First-principles data

rev-vdW-DF2 gives Mo_4 on clean β-Si3N4(0001) (most stable structure located, not reacted with the substrate) (remark: the same calculation in r2SCAN+rVV10 missed its lab check; an atom lies within the surface; the surface is metastable, as it has a lower form) a binding energy per atom relative to isolated adatoms (positive = bound) of 0.14 eV, an adatom detachment energy (one atom, final state an isolated adatom) of -0.08 eV, an energy per atom above the bulk-metal reference of 0.92 eV, a per-atom atomisation energy of the adsorbed cluster into gas-phase atoms, leaving the clean slab of 5.84 eV and a binding energy relative to separate adsorbed clusters of 2 and 2 atoms (positive if bound) of -1.23 eV.
r2SCAN with half a core hole predicts that an O atom (neighbours In at 2.06 Å (which has 5 O), In at 2.10 Å (5 O), In at 2.13 Å (5 O); 2.61 Å from the defect) at an O vacancy (charge 0; the missing O was bonded to 2 In and 2 Ga; nearest metals Ga at 1.5 Å, Ga at 1.7 Å, In at 2.3 Å, In at 2.4 Å and Ga at 3.4 Å) in amorphous indium gallium zinc oxide with an atomic ratio of In:Ga:Zn = 4:1:1 (remark: such values missed their lab check; a learned potential made the glass; the structure isn't a minimum in HSE06) has an O K-edge NEXAFS onset shift referenced to the same atom without the defect of -0.27 eV and a centre-of-gravity shift of the O K-edge absorption spectrum with respect to the same atom in the defect-free cell of -0.18 eV.
ωB97M-V//ωB97X-D3(BJ) gives the gas-phase fragmentation reaction [Rh(SiH3)(CO)4]⁺ → [CO]⁺ + Rh(SiH3)(CO)3 (remark: not checked against measurements) a dissociation energy at 0 K of 7.05 eV.
DFT-HSE06 gives Zn_In in IGZO (P2/m, monoclinic) (cation-ordered model, 6-fold O-coordinated In site, mean neighbour distance 2.19 Å, spin moment 1 μB at charge 0 and 0 μB at charge -1, higher-energy local minimum at charge -1) (remark: such values missed their lab check) an effective phonon energy at charge 0, 0/-1 configuration coordinate of 37 meV, an E_rel (q = -1, from the q = 0 geometry) of 0.66 eV, a Huang–Rhys factor for lattice relaxation after the charge-state change 0 → -1, evaluated in charge state -1 of 14, an effective phonon energy at charge -1, 0/-1 configuration coordinate of 40 meV and a PL band width W(0 K) for electron capture by the 0 state of 0.45 eV.
optB88-vdW//rev-vdW-DF2 predicts that RhCl(CO) adsorption on Si-terminated MnP-type RhSi(011), axes ordered b < a < c (remark: the same calculation in rev-vdW-DF2 missed its lab check; some starts fell apart, so it may be short-lived) has a formation energy (reference states: Rh(s), CH4(g), H2O(g), HCl(g), H2(g)) of 0.00 eV.
r2SCAN+rVV10 predicts that the reaction [C2H3O2]* + Ru(acac)3 → acac* + [C2H3O2]Ru(acac)2 (Ru(acac)3 = tris(acetylacetonato)ruthenium) at a full inhibitor layer of acetic acid (bound by AcOH + OH* → C2H3O2* + H2O; 3.4 per nm²) on amorphous SiO2 with 4.1 OH/nm² (surface cell area 1.45 nm²) (remark: not checked against measurements; one patch of a glass that a learned potential made; the slab has a lower form) has a reaction energy to the adsorbed products, relative to the separated reactants of 0.72 eV and a ΔE, separated reactants → separated products of 0.71 eV.
DFT-r2SCAN gives a complex of added H and an N dangling bond (two Si nearest neighbors) in the vicinity of the Si3N4/Si(001) interface (at a depth of 3.1 Å in amorphous Si3N4 from interface 1) (remark: one site in one model; this method missed its lab check) a d(N-H), q = 0 of 1.013 Å, a harmonic N-H bond-stretching frequency, q = 0 of 3515 cm⁻¹, an anharmonic N–H stretch-mode frequency at charge state 0 of 3360 cm⁻¹, a harmonic N-D stretching-mode wavenumber in the 0 charge state of 2569 cm⁻¹ and a N-D stretch frequency including anharmonicity, defect charge 0 of 2485 cm⁻¹.
harmonic transition-state theory on rev-vdW-DF2 predicts that SiH2Cl* → SiH2* + Cl* on the Si-terminated CoSi2(111) surface (remark: this method missed its lab check on barriers) has a log10 of the forward rate constant in s⁻¹ at 200 °C of 9.9, a log10 of the forward rate constant in s⁻¹ at 300 °C of 10.3, a log10 of the forward rate constant in s⁻¹ at 400 °C of 10.6 and a log10 of the reverse reaction rate per site in s⁻¹ at unit coverages and 300 °C of 10.5.
r2SCAN-D4//ωB97X-D3(BJ) gives the MgCl⁻ + CF3 channel of dissociative attachment to Mg(CF3)Cl in the gas phase (remark: not checked against measurements) a thermodynamic threshold energy at 0 K of 1.10 eV.
r2SCAN ΔSCF predicts that C_O-F_O in ordered Hf0.5Zr0.5O2 (Pc, monoclinic) (polar orthorhombic phase, Hf and Zr in alternate (001) planes, charge -1, on the O site with 2 Hf at 2.12 to 2.24 Å and 2 Zr at 2.15 to 2.26 Å and the O site with 2 Zr at 2.03 to 2.16 Å and 1 Hf at 2.13 Å, atom: F with 2 Zr at 2.09 to 2.37 Å, 1 Hf at 2.27 Å, 1 C at 2.59 Å and 3 O at 2.66 to 2.69 Å, part of the defect) (remark: such values missed their lab check, which had only other elements) has a F 1s BE shift referenced to the fluorine-on-oxygen defect with charge +1 of -0.61 eV, a F 1s BE shift due to initial-state effects, relative to the F-on-O defect at q = +1 of -0.50 eV and a final-state relaxation contribution to the F 1s BE shift (reference: F on the O sublattice at charge +1) of -0.11 eV.
r2SCAN-D4//ωB97X-D3(BJ) gives the gas-phase dissociative electron attachment e⁻ + AlCl3(SMe2) → AlCl3⁻ + Me2S (remark: not checked against measurements) a thermodynamic threshold energy at 0 K of -0.17 eV.
r2SCAN+rVV10//rev-vdW-DF2 predicts that the reaction Ir(EtCp)(cod)* + O* → Ir(cyclo[C(CHCH3)CHCHCHCH])(cod)* + OH* on Ir(111) (cod: 1,5-cyclooctadiene) (remark: the same calculation in rev-vdW-DF2 missed its lab check) has a barrier height from the separately adsorbed reactants of 1.37 eV.
harmonic transition-state theory on rev-vdW-DF2 gives Al(CH3)2ClI* → Al(CH3)2Cl* + I* on the Al-terminated Al3Ta(110) surface (remark: this method missed its lab check on barriers; an earlier saddle may be higher; only an estimate, as no saddle converged) a log10 of the forward rate constant in s⁻¹ at 200 °C of 11.2, a log10 of the forward rate constant in s⁻¹ at 300 °C of 11.2, a log10 of the forward rate constant in s⁻¹ at 400 °C of 11.2 and a log10 of the reverse reaction rate per site in s⁻¹ at unit coverages and 300 °C of 8.5.
PBEsol at r2SCAN's lattice gives Al_La in A-type lanthanum oxide (charge 0, C3 but nearly C3v symmetry, local vibrational mode: the 3rd highest of 3, mainly a stretch of O-Al) (remark: its lab check passed, but had no case like this) a harmonic vibrational frequency of 587 cm⁻¹.
ωB97M-V//ωB97X-D3(BJ) predicts that the gas-phase dissociative ionization e⁻ + Ge(NMe2)2 → Ge(NMe2) + NMe2⁺ + 2 e⁻ (remark: not checked against measurements; a ground state's spin is unsure; the ion is taken intact, though it has a lower isomer) has a thermodynamic threshold energy at 0 K of 11.70 eV.
rev-vdW-DF2 gives MoCl3 adsorbed on Mo(111) (remark: some starts fell apart, so it may be short-lived) a shortest bond from adsorbate Mo to surface Mo of 2.52 Å, a minimum bond length from adsorbed-species chlorine to surface molybdenum of 2.39 Å and a maximum Mo-Cl bond length within the adsorbate of 2.57 Å.
r2SCAN+rVV10 predicts that the reaction Si-O + H2 → Si-H + H-O of one molecule with one Si-O bond in silicon oxycarbide (amorphous, 9 at% C, 0 at% H, model formula Si42C10O64) (single typical site, bond length 1.61 Å, target Si coordination: 4 O, leaving O coordination: 2 Si, bond angle at O: 121°, molecule alongside but not yet reacted) (remark: the glass is a bond-switching model) has a net charge on the attacked Si by Bader partitioning of 3.25 e, a Bader charge q(O) of the leaving atom of -1.62 e, a Bader charge of the molecule-derived attacking H of 0.01 e and a partial charge (Bader) on the transferred H of 0.00 e.
DD-PBE0 on HSE06 geometries gives Pt on Si's site next to interstitial F in diamond cubic Si (Fd-3m) (charge 0, spin 1/2, about Cs symmetry, nucleus: Si with 3 Si at 2.34 to 2.36 Å and 1 Pt at 2.35 Å, 2.35 Å from the atom with the most spin, mean of 2 alike) (remark: sensitive to the k-mesh; rough, as it's sensitive to the k-mesh; the isotropic part lacks core polarization) an A_iso(²⁹Si) of -77.0 MHz and an axial component b of the ²⁹Si hyperfine tensor (A∥ = a + 2b) of -16.1 MHz.
DFT-r2SCAN gives Pt migration by the vacancy mechanism in TiC (Fm-3m) (on C's site, paired with a vacancy of C) a q_Bader(Pt) at the transition state of -1.02 e, a magnetic moment of Pt at the transition state of 0.0 Bohr magnetons, a relaxation volume at the saddle point of 21.9 Å³, a shortest Pt–C separation in the transition-state geometry of 2.13 Å and a shortest Pt–Ti separation in the transition-state geometry of 2.34 Å.
ωB97M-V/SMD//B3LYP-D4 predicts that Si–Br bond scission via acid hydrolysis with H3O⁺(aq) in the post-halogen-etch silicon model cluster SiH(SiH3)2–Br (3 additional explicit water molecules, 1 M etchant, associative mechanism) (remark: this method missed its lab check; no saddle was found, so a constrained structure stands in for it; probably too high, as the hydronium must stay beside the bond) has an electronic energy change from the separated reactants to the first transition state (forming the Si-O bond) of -6.0 kJ/mol.
DFT-r2SCAN predicts that an O atom (bonded to 1 In, 1 Ga and 1 Zn; 3.15 Å from the defect) at interstitial H (charge -1; as a hydroxyl; nearest metals Ga at 2.4 Å, Zn at 2.5 Å, Zn at 2.6 Å, Ga at 2.8 Å and Ga at 3.0 Å) in amorphous indium gallium zinc oxide with an atomic ratio of In:Ga:Zn = 1:1:4 (remark: such values missed their lab check; a learned potential made the glass; it may ionize in a larger cell; metals trap two of the electrons, and in HSE06 such forms are almost never as stable as charge +1) has an oxygen-17 quadrupolar coupling C_Q of 5.25 MHz and an asymmetry parameter of the nuclear quadrupole interaction of 0.39.
DFT-HSE06 predicts that Si_Ga in α-gallium oxide (R-3c, rhombohedral) (each chemical potential set to the energy per atom of the pure element) (remark: not checked against measurements) has a formation energy with the Fermi level at midgap of -2.59 eV, a stable charge state q at midgap EF of 1 e and a defect formation energy ΔHD,q (q = +1, EF = EV) of -4.91 eV.
RPBE-D3//r2SCAN+rVV10 gives Hf(OEt)4 adsorbed on 4H-SiC(0001), with one OH on each top Si atom (coverage 0.56 per nm², reacted: HfC8H21O4 (with H from the surface, on O)) (remark: not checked against measurements; an idealized termination; counts from the monomer, though the vapour can be largely dimers; other products may be lower) an E_ads for reactive adsorption from the gas phase (negative if exothermic) of -1.41 eV.
HSE06 ΔSCF on r2SCAN+rVV10 geometries gives a C atom (bonded to 3 H and N; one of 4 alike) of intact adsorbed SiMe2(NMe2)2 on hydroxylated m-HfO2(-111) with terminal and bridging OH coverages of 2.3 and 2.3 nm⁻² (adsorbate coverage of 0.76 per nm²) (remark: not checked against measurements) a C 1s binding energy shift relative to C bonded to 3 H and one N in gas-phase SiMe2(NMe2)2 of -0.49 eV.